Simulation summary

According to PBE0-D3(BJ), the gas-phase reaction Sn(NMe2)2(OiPr)2 → Sn(NMe2)2(OiPr) + OiPr (remark: not checked against measurements) has a bond dissociation enthalpy at 298 K of 291.8 kJ/mol and a reaction entropy at 298 K and 1 bar of 200 J/(mol K).
At the ωB97M(2)//PBE0-D3(BJ) level, the gas-phase reaction MoF2Cl3 → MoF2Cl2 + Cl shows a bond dissociation enthalpy at 298 K of 228.9 kJ/mol.
At the r2SCAN-D4//PBE0-D3(BJ) level, the gas-phase reaction Mo(iPrCp)2H2 → Mo(iPrCp)H2 + iPrCp (remark: not checked against measurements; a ground state's spin is unsure) shows a bond dissociation enthalpy at 298 K of 464.1 kJ/mol.
According to PBE0-D3(BJ), the gas-phase reaction V(OEt)4 → V(OEt)3 + OEt (remark: not checked against measurements) has a bond dissociation enthalpy at 298 K of 326.3 kJ/mol and a reaction entropy at 298 K and 1 bar of 217 J/(mol K).
According to PBE0-D3(BJ), the gas-phase reaction GeCl(NH2)3 → Ge(NH2)3 + Cl has a bond dissociation enthalpy at 298 K of 409.2 kJ/mol and a reaction entropy at 298 K and 1 bar of 132 J/(mol K).
At the ωB97M(2)//PBE0-D3(BJ) level, the gas-phase reaction TeH(CF3) → TeH + CF3 (remark: spin-orbit coupling is treated only roughly) shows a bond dissociation enthalpy at 298 K of 216.1 kJ/mol.
According to r2SCAN-D4//PBE0-D3(BJ), the gas-phase reaction VI3 → VI2 + I has a bond dissociation enthalpy at 298 K of 224.4 kJ/mol.
According to ωB97M-V//PBE0-D3(BJ), the gas-phase reaction Ti(iBu)Cl3 → TiCl3 + iBu (remark: unsure, as CCSD(T) disagrees) has a bond dissociation enthalpy at 298 K of 197.8 kJ/mol, a Gibbs energy of reaction at 298 K and 1 bar of 141 kJ/mol, a Gibbs energy of reaction at 500 K and 1 bar of 101 kJ/mol and a Gibbs energy of reaction at 700 K and 1 bar of 61 kJ/mol.
At the r2SCAN-D4//PBE0-D3(BJ) level, the gas-phase reaction Zr(NMe2)3(NSi2H6) → Zr(NMe2)3 + NSi2H6 (NSi2H6: disilylamido) (remark: not checked against measurements) shows a bond dissociation enthalpy at 298 K of 439.8 kJ/mol.
At the ωB97M-V//PBE0-D3(BJ) level, the gas-phase reaction SiCl3 → SiCl2 + Cl shows a bond dissociation enthalpy at 298 K of 265.4 kJ/mol, a Gibbs energy of reaction at 298 K and 1 bar of 228 kJ/mol, a Gibbs energy of reaction at 500 K and 1 bar of 202 kJ/mol and a Gibbs energy of reaction at 700 K and 1 bar of 176 kJ/mol.
At the ωB97M-V//PBE0-D3(BJ) level, the gas-phase reaction Pb(OMe)4 → Pb(OMe)3 + OMe (remark: not checked against measurements) shows a bond dissociation enthalpy at 298 K of 171.1 kJ/mol, a Gibbs energy of reaction at 298 K and 1 bar of 120 kJ/mol, a Gibbs energy of reaction at 500 K and 1 bar of 83 kJ/mol and a Gibbs energy of reaction at 700 K and 1 bar of 46 kJ/mol.
According to ωB97M-V//PBE0-D3(BJ), the gas-phase reaction Ti(OH)(OMe)3 → Ti(OH)(OMe)2 + OMe (remark: not checked against measurements; unsure, as CCSD(T) disagrees) has a bond dissociation enthalpy at 298 K of 371.3 kJ/mol, a Gibbs energy of reaction at 298 K and 1 bar of 319 kJ/mol, a Gibbs energy of reaction at 500 K and 1 bar of 281 kJ/mol and a Gibbs energy of reaction at 700 K and 1 bar of 242 kJ/mol.
At the PBE0-D3(BJ) level, the gas-phase reaction FeCl3 → FeCl2 + Cl shows a bond dissociation enthalpy at 298 K of 232.8 kJ/mol and a reaction entropy at 298 K and 1 bar of 113 J/(mol K).
According to PBE0-D3(BJ), the gas-phase reaction Bi(NH2)3 → Bi(NH2)2 + NH2 (remark: not checked against measurements) has a bond dissociation enthalpy at 298 K of 238.9 kJ/mol and a reaction entropy at 298 K and 1 bar of 165 J/(mol K).
According to PBE0-D3(BJ), the gas-phase reaction WBr5 → WBr4 + Br (remark: spin-orbit coupling is treated only roughly) has a bond dissociation enthalpy at 298 K of 197.9 kJ/mol and a reaction entropy at 298 K and 1 bar of 134 J/(mol K).
At the ωB97M(2)//PBE0-D3(BJ) level, the gas-phase reaction MnCp(CO)2(CNMe) → MnCp(CO)2 + CNMe (CNMe: methyl isocyanide) (remark: this method missed its lab check; far from the other functionals; a ground state's spin is unsure) shows a bond dissociation enthalpy at 298 K of 307.4 kJ/mol.